First-principles data

Compound & Symmetry & Theory & Remark & Formation energy [eV per atom] & expt. \\
\hline
CsBH$_{4}$ & F$\bar{4}$3m & RPA@r2SCAN & - & -0.45 & CsBH4 (Fm-3m): formation enthalpy -264 kJ/mol (298 K) \\
γ-CuI & - & LAK & - & -0.45 & formation enthalpy -67.9 kJ/mol (298.15 K) \\
VCo$_{2}$Zn & P4/mmm & WC & - & -0.14 & - \\
CaEr2S3 & P-3m1 & DFT-r2SCAN & - & -2.36 & - \\
Cu6InAl & P-6m2 & DFT (LDA) & doubtful: it includes the strain energy of another functional's geometry & -0.09 & - \\
NiPtF$_{6}$ & R$\bar{3}$ & BLYP & - & -1.66 & - \\
ZnCd$_{4}$S$_{4}$Te & I$\bar{4}$ & MACE-MPA-0 (machine-learned potential) & - & -0.61 & - \\
Cs2LiAlCl6 & Fm-3m & DFT-PBEsol & - & -1.89 & - \\
HfTiZn & P4/nmm & PET-OMAD-S (machine-learned potential) & - & -0.05 & - \\
GaAlPBi & P$\bar{4}$m2 & DFT-PBEsol & - & -0.09 & - \\
Li$_{4}$SrSb$_{2}$ & R$\bar{3}$m & SCAN+rVV10 & - & -0.87 & - \\
CsLi$_{5}$Bi$_{2}$ & P3m1 & PET-MAD-S 1.6 (machine-learned potential) & - & -0.58 & - \\
ScAu$_{5}$ & F$\bar{4}$3m & DFT-PBEsol & - & -0.29 & - \\
TiTaMo6 & Amm2 & DFT-HSE06 & - & -0.11 & - \\
scheelite-type ZrGeO$_{4}$ & - & vdW-DF2 & - & -2.79 & - \\
θ-Al$_{2}$Cu & I4/mcm & PET-OMAD-S (machine-learned potential) & - & -0.17 & formation enthalpy -9.75 kcal/mol, or -0.141 eV/atom (298 K) \\